DFT results

With r2SCAN, we obtain for ZrTiAs (space group I4/mmm) an interband imaginary permittivity ε″ at 0.5 eV of 47, an interband imaginary permittivity ε″ at 0.75 eV of 31, an interband imaginary permittivity ε″ at 1 eV of 30, an interband imaginary permittivity ε″ at 1.25 eV of 29, an interband imaginary permittivity ε″ at 1.5 eV of 26 and an interband imaginary permittivity ε″ at 2 eV of 18.
Calculations on orthorhombic Y3Zn4Ge4 (space group Immm, orthorhombic) with r2SCAN yield an interband imaginary permittivity ε″ at 3 eV of 18 and an interband imaginary permittivity ε″ at 5 eV of 9.8.